DFT results

Formula & Symmetry & System & Theory & Outward displacement of the outermost Mg atoms relative to the slab centre [angstrom] \\
\hline
CaAl2Si2-type Mg2BaAs2(10-11) surface & P-3m1 & outermost layer Mg, subsurface As & r2SCAN+rVV10 & -0.41 \\